Within RPBE, Al-site Cl at the [1-10] symmetric tilt Σ3 (112) grain boundary in CsCl-type RhAl (one solute per 0.87 nm² of boundary area) (remark: not checked against measurements) is found to have a segregation energy from a substitutional site in bulk RhAl (negative if bound) (most stable site) of -0.64 eV. Within r²SCAN, a Zn atom (neighbours O at 1.92, 1.99 and 2.00 Å; H at 1.58 Å; nearest metal In at 3.02 Å; 1.58 Å from the defect) at an O vacancy with one H 3.7 Å away (charge -1; as H on metal; the missing O was bonded to 1 In, 1 Ga and 2 Zn; the metals nearest to the vacant site are Zn at 1.6 Å, In at 2.0 Å, In at 2.2 Å, Zn at 2.3 Å and Ga at 3.0 Å) in amorphous In-Ga-Zn oxide (In:Ga:Zn = 4:2:3) (remark: not checked against measurements; a learned potential made the glass; it may ionize in a larger cell; metals trap two of the electrons, and in HSE06 such forms are almost never as stable as charge +1; without the cell's charged background, about 0.2 eV higher per unit of positive charge; with the core hole its sign may differ) is found to have an initial-state Zn 1s binding-energy shift (relative to its element's mean in the defect-free film) of 0.24 eV and an initial-state Zn 1s binding-energy shift (relative to the same atom without the defect) of -0.04 eV. A pair made of a Ga-on-Al substitution and a La-on-Al substitution in α-Al2O3 in R-3c (charge +1, spin 1/2, about C1 symmetry, nucleus: Al with 6 O at 1.85 to 1.98 Å, 1.87 Å from the atom with the most spin) was studied in DD-PBE0 on HSE06 geometries, where its quadrupole coupling eQVzz/h of ²⁷Al equals -2.01 MHz and its net spin on the atom (in its Voronoi cell) equals -0.006 electrons. Within LDA on r²SCAN+rVV10 geometries, a shorted capacitor of (0001)-oriented wurtzite-type GaN with (001)-oriented, SrO-terminated SrNbO3 electrodes (abrupt single-domain model, 8 cation planes across the film, cubic perovskite SrNbO3 lattice-matched to the film by strain) (remark: the same calculation in HSE06 missed its lab check; an electrode reconstructed; carriers spilled into the film in r2SCAN+rVV10, so barriers and fields reflect a pinned band edge, not the interface; in GaN, electron barriers came out too high and hole barriers too low) is found to have an electron barrier (interface that the polarization points away from) of 1.96 eV, an electron barrier (interface that the polarization points toward) of -0.56 eV, a hole barrier (interface that the polarization points away from) of 0.00 eV and a hole barrier (interface that the polarization points toward) of 2.51 eV.